Computed values

Within r²SCAN+rVV10, pentakis(dimethylamido)tantalum adsorbed on a-SiO2 with a surface OH coverage of 4.1 per nm² (1.45 nm² periodic slab model) (remark: one patch of a glass that a learned potential made; the slab has a lower form) is found to have a shortest distance from the molecule's N to the surface's H of 1.66 Å, an elongation of the molecule's most stretched Ta-N bond on adsorption of 6 % and a net Bader charge of the adsorbed molecule of 0.17 e.